oxygen vacancy with 2 incorporated hydrogen atoms near the interface of amorphous HfO$_2$ on amorphous SiO$_2$, 1.5 Å into the amorphous SiO2 from interface 1 / DFT (r2SCAN) (remark: one site in one model; the passivant doesn't stay bonded at the defect; includes a wider rearrangement of the stack; an unsure charge correction; its depth differs with its charge; the same calculation in HSE06 missed its lab check) / transition level above valence band of amorphous HfO2 (+4/+2): 1.67 eV
aluminum on the hafnium site near the interface of a-HfO$_2$ on a-Al$_2$O$_3$, 2.2 Å into the amorphous HfO2 from interface 2, at a site bonded to 6 O / TASK (remark: one site in one model; involves a charge at which the stack's own anions bond to each other; not converged with the cell's size; the same calculation in HSE06 missed its lab check) / transition level above valence band of amorphous HfO2 (+1/-1): 0.55 eV